{"formula": "Al3Ga2N3P2", "sg": "R3m, No. 160", "case": "under 5 GPa", "xc": "r2SCAN+SOC", "volume [Å³ per atom]": 13.7}
{"formula": "V3NbPt4", "sg": "I4/mmm, No. 139", "xc": "DFT-HSE06", "formation energy [eV per atom]": -0.69}
{"formula": "AgPd2Hf", "sg": "I4/mmm, No. 139", "xc": "DFT-PBEsol", "formation energy [eV per atom]": -0.61}
{"formula": "Pd", "experiment": "plasma energy 5.5 eV", "xc": "DFT-PBEsol", "density of states within about 0.4 eV of the Fermi level [states/eV per atom]": 1.771, "Drude plasma energy (mean over directions) [eV]": 7.474, "resistivity times mean free path, ρλ (mean over directions) [10⁻¹⁶ Ω m²]": 4.066}
{"formula": "RbSbO2", "sg": "C2/c, No. 15", "xc": "DFT-r2SCAN", "volume [Å³ per atom]": 21.1}
{"formula": "AlSe", "sg": "Fm-3m, No. 225", "xc": "DFT-HSE06", "density of states within about 0.2 eV of the Fermi level [states/eV per atom]": 0.410, "mean Fermi velocity [10⁵ m/s]": 8.983}
{"formula": "CoIrSi2", "sg": "Pmn21, No. 31", "xc": "DFT-r2SCAN", "remark": "doubtful", "electron-phonon coupling constant λ": 0.411, "electrons' mean free path at 300 K [nm]": 3.068}
{"formula": "Al2Hf4CN", "sg": "P-3m1, No. 164", "xc": "PET-MAD-S 1.6 (machine-learned potential)", "formation energy [eV per atom]": -0.98}
{"formula": "BeLiAs", "sg": "P-6m2, No. 187", "xc": "r2SCAN+D3(BJ)", "density of states within about 0.2 eV of the Fermi level [states/eV per atom]": 0.172, "mean Fermi velocity [10⁵ m/s]": 13.00}
{"formula": "NbIr2Cu", "sg": "P4/mmm", "xc": "DFT-HSE06", "lowest optical phonon at the zone centre (negative if imaginary) [cm⁻¹]": 97.19}
{"formula": "Ag2Y2Sr3O5Se2", "sg": "I4/mmm, No. 139", "xc": "DFT-PBEsol", "bulk modulus [GPa]": 83}
{"formula": "ordered PbS0.8Te0.2", "sg": "P3m1, No. 156", "xc": "TM", "hole mass (harmonic mean over directions) [m_e]": 0.714}